Calculated properties

α-cristobalite SiO2(101) with a single-silanol density of 4.9 nm⁻², band of the antisymmetric N-C stretch of CH3 bonded to N (mixed with the rock of CH3 bonded to N; the lower in wavenumber of 2 such; one mode per cell) at the reacting site before the step O-Hf(C5H5)(NMe2)2* → O-HfH(C5H5)(NMe2)* + MeN=CH2 (earlier: HfCp(NMe2)3 binds at O-H and loses NMe2 as HNMe2), computational cell 1.6 nm² in area by rev-vdW-DF2 (remark: such values missed their lab check in r2SCAN+rVV10) -> harmonic normal-mode frequency 1108 cm-1